Calculated properties

r2SCAN meta-GGA run on Sc₃HfZrCN₄ (P6₃mc) finished: K0 = 222 GPa
r2SCAN meta-GGA run on ordered Ti₅Ge₁.₅Si₁.₅ (P6̄2m) finished: K0 = 143 GPa